Y6C2TeSe3 (C2/m, no. 12) / r2SCAN meta-GGA / bare conduction-electron plasma energy Ep: 2.68 eV / lowest unscreened intraband plasma energy over electric-field directions: 2.25 eV / lowest volume plasmon energy Ep: 16.56 eV / solar absorptance of an opaque sample: 69 % / T_vis of a 10 nm film: 59 % / width of the hyperbolic frequency range: 0.01 eV